When a free-standing 0.57 nm diameter [001] nanowire of NiSi (space group Pnma) (12 atoms per repeat, as Ni6Si6) is calculated with PBEsol on rescaled r²SCAN geometries (remark: not checked against measurements; partly reconstructed from the ideal cut), the energy per atom relative to the bulk crystal at 0 K is 1.209 eV atom⁻¹ and the surface excess energy based on nominal area at 0 K is 2.34 J m⁻².
When an isolated [110] wire in vacuum, 0.63 nm in diameter, of Cu (space group Fm-3m) (7 atoms per unit cell) is calculated with RPBE on rescaled r²SCAN geometries (remark: not checked against measurements), the energy per atom relative to the bulk crystal at 0 K is 0.630 eV atom⁻¹ and the surface excess energy based on nominal area at 0 K is 1.33 J m⁻².